Crystal & Space group & Functional & Remark & Result \\
\hline
orthorhombic intermetallic CaLaGa$_{3}$ & Cmcm, No. 63 & DFT-r2SCAN & - & bulk modulus K 56 GPa \\
HfCo4Ru & F-43m & DFT-r2SCAN & - & V/N 12.8 Å3/atom \\
monoclinic rubidium potassium lead fluoride Rb$_{2}$KPb$_{2}$F$_{7}$ & C2/m, No. 12 & r2SCAN shifted to the HSE06 gap & - & real part of the refractive index for E ∥ b at 589 nm 1.60; index of refraction for 589 nm light polarized perpendicular to the bc-plane 1.61; n$_{c}$(589 nm) 1.62 \\
trigonal lead chromium technetium oxide PbCrTcO$_{6}$ & P312, No. 149 & DFT-r2SCAN & - & m$_{h}$* (ab plane) 0.81 m_e; effective hole mass along the crystallographic c axis 6.2 m_e \\
HfZrTiNi3PdAs4 & Pm & DFT-r2SCAN & - & DOS at E$_{F}$ with SOC 0.19 per eV per atom \\
triclinic intermetallic K$_{11}$In$_{6}$Bi$_{9}$ & P-1, No. 2 & r2SCAN+rVV10 & - & mean Bader basin volume V$_{Bader}$ of K 23.9 Å³; mean Bader basin volume V$_{Bader}$ of In 30.9 Å³; mean Bader basin volume V$_{Bader}$ of Bi 53.9 Å³ \\
orthorhombic zinc beryllium selenide ZnBeSe$_{2}$ & Pmc2$_{1}$, No. 26 & DFT-r2SCAN & - & avg. Bader charge (Zn) 0.83 e; avg. Bader charge (Be) 1.64 e; avg. Bader charge (Se) -1.23 e \\
cubic platinum gallium oxide Pt$_{2}$Ga$_{2}$O$_{7}$ & Fd-3m, No. 227 & DFT-r2SCAN & - & elastic constant C$_{11}$ 446 GPa; elastic constant C$_{12}$ 115 GPa; elastic constant C$_{44}$ 72.5 GPa \\
rhombohedral hafnium niobium chloride HfNb$_{6}$Cl$_{18}$ & R-3, No. 148 & DFT-HSE06 & - & calculated E$_{g}$^dir 1.55 eV; calculated E$_{g}$ (with SOC) 1.47 eV; calculated E$_{g}$^dir (with SOC) 1.51 eV \\
cubic intermetallic TiCoZnAl & F-43m, No. 216 & DFT-r2SCAN & - & mean Bader basin volume V$_{Bader}$ of Ti 10.1 Å³; mean Bader basin volume V$_{Bader}$ of Co 18.7 Å³; mean Bader basin volume V$_{Bader}$ of Zn 16.2 Å³; mean Bader basin volume V$_{Bader}$ of Al 8.2 Å³ \\
monoclinic potassium yttrium neptunium telluride K$_{2}$YNpTe$_{4}$ & P2/m, No. 10 & r2SCAN+rVV10 & - & V/N 35.9 Å3/atom \\
NaTl2US4 & #10 & r2SCAN+rVV10 shifted to the HSE06 gap & - & refractive index at 589 nm in a direction 32° from the a axis 2.71; real part of the refractive index for E ∥ b at 589 nm 2.91; refractive index at 589 nm at 15° to the c axis 3.24 \\
hexagonal intermetallic Sc$_{5}$HfAl$_{3}$ & P6$_{3}$/mcm, No. 193 & DFT-r2SCAN & - & ω$_{p}$ 2.24 eV; rms band velocity at the Fermi level 2.12 ×10⁵ m/s; figure of merit ρ$_{0λ}$ 23.2 ×10⁻¹⁶ Ω m²; ω$_{p}$,min 1.62 eV; maximum plasma frequency 3.12 eV; product of bulk resistivity and mean free path (ρ$_{0λ}$) along the optimal axis 12.0 ×10⁻¹⁶ Ω m² \\
monoclinic silver zirconium fluoride Ag$_{3}$ZrF$_{7}$ & Cm, No. 8 & DFT-r2SCAN & - & mean Bader basin volume V$_{Bader}$ of Ag 18.8 Å³; mean Bader basin volume V$_{Bader}$ of Zr 9.7 Å³; mean Bader basin volume V$_{Bader}$ of F 13.3 Å³ \\
cubic lanthanum aluminum oxide La$_{3}$AlO & Pm-3m, No. 221 & r2SCAN+rVV10 & - & interband ε$_{2}$ at 3 eV 6.5; interband ε$_{2}$ at 5 eV 6.3 \\
ErFe2Ge2 & #139 & DFT-r2SCAN & metallic, and in good metals electrons carry most of the heat & ratio of bulk to shear moduli (K/G) 2.04; longitudinal wave speed c$_{L}$ 4.73 km/s; transverse acoustic velocity 2.58 km/s; average sound velocity 2.88 km/s; Debye temp. 337 K; minimum lattice thermal conductivity 0.85 W m⁻¹ K⁻¹ \\